DFT results

crystal	case	theory	remark	A<sub>iso</sub>(¹¹⁵In) [MHz]	principal value of A(¹¹⁵In) with the smallest magnitude [MHz]	second-strongest principal hyperfine coupling to the indium-115 nucleus [MHz]	principal ¹¹⁵In hyperfine coupling constant of greatest magnitude [MHz]
a-InGaZnO<sub>4</sub>	In atom (neighbours O at 2.05, 2.06, 2.16 and 2.25 Å; nearest metal In at 3.15 Å; 2.19 Å from the defect) at an O vacancy (charge +1; the missing O was bonded to 2 In and 1 Zn; nearest metals In at 1.9 Å, In at 2.2 Å, Zn at 2.5 Å, Ga at 3.4 Å and Ga at 3.6 Å)	LAK on r²SCAN geometries	not checked against measurements; a learned potential made the glass; the isotropic part lacks core polarization; this form is never the stable one in HSE06	885	840	843	971